Calculated properties

With OFR2, we obtain for a neutral Nb-on-Zr antisite (site 1 of 2) in Zr3Nb2N5 (C2/m) (30-atom cell) a mean density of states in a window of roughly ±0.4 eV centred on EF of 0.319 states/eV per atom.

Calculations on Sr2CuO2ClI (I4mm, tetragonal) with PBEsol (remark: without LO-TO splitting) yield a highest Γ-point phonon frequency of 494 cm^-1.